Calculated properties

r2SCAN+rVV10 predicts that a free-standing (211) film of 5 cation layers cut from antipolar orthorhombic (Pbca) ZrO2 (indexed on a 10.1 × 5.3 × 5.1 Å cell, bare) (remark: this method missed its lab check) has an interlayer relaxation between cation layers 1 and 2 relative to the bulk (numbered from the surface, averaged over both faces) of 0.3 % and an interlayer relaxation between cation layers 2 and 3 relative to the bulk (numbered from the surface, averaged over both faces) of 0.1 %.
r2SCAN+rVV10 predicts that a freestanding Hf0.5Zr0.5O2 membrane with (001) faces and 6 cation layers, derived from the polar oIII polymorph (Pca2_1) (slab with 2 NH3 taken up per side in a 26 Å² cell, c as the polar axis, Hf planes alternating with Zr planes, positive/negative faces defined as cut) (remark: not checked against measurements; the film left that phase as it relaxed, and what it became depends on the search) has a Δd_1,2/d_bulk (cation layers counted from the positive-polarization face) of -10.1 %, a Δd_2,3/d_bulk (cation layers counted from the positive-polarization face) of 12.1 %, a Δd_3,4/d_bulk (cation layers counted from the positive-polarization face) of -8.9 %, a Δd_4,5/d_bulk (cation layers counted from the positive-polarization face) of 12.0 % and a Δd_5,6/d_bulk (cation layers counted from the positive-polarization face) of -8.7 %.
r2SCAN+rVV10 gives a freestanding HfO2 membrane with (010) faces and 7 cation layers, derived from the polar oIII polymorph (Pca2_1) (bulk polarization along c, pristine surfaces) (remark: this method missed its lab check) a percent change in the distance between cation planes 1 and 2 with respect to the bulk (counting from the side with the higher vacuum level) of -3.4 %, a percent change in the distance between cation planes 2 and 3 with respect to the bulk (counting from the side with the higher vacuum level) of 0.2 %, a percent change in the distance between cation planes 3 and 4 with respect to the bulk (counting from the side with the higher vacuum level) of -0.6 %, a percent change in the distance between cation planes 4 and 5 with respect to the bulk (counting from the side with the higher vacuum level) of 0.1 %, a percent change in the distance between cation planes 5 and 6 with respect to the bulk (counting from the side with the higher vacuum level) of -2.2 % and a percent change in the distance between cation planes 6 and 7 with respect to the bulk (counting from the side with the higher vacuum level) of 5.1 %.